Simulation summary

At the DFT-PBEsol level, Al3 As4 Ga2 Sb1 (Imm2) shows a min. optical phonon freq. at Γ (imag. as negative) of 49.50 1/cm.
According to DFT-PBEsol, the V_Te^× defect (site 1 of 3) in Hg4 Se2 Te3 Zn1 (Imm2) (30-atom host supercell, chemical potentials taken from the elemental phases) has an E_f of 1.86 eV.
According to optB88-vdW, the Rb_Ba defect in double perovskite Ba2MgTeO6 (site fraction 1/8) (remark: doubtful: it includes the strain energy of another functional's geometry) has a substitutional energy of 4.63 eV.
At the DFT-PBEsol level, Br5 Cl1 Cs1 Li1 Te1 (P1) (remark: doubtful) shows a reciprocal of the direction-averaged inverse hole effective mass of 5.663 m_0.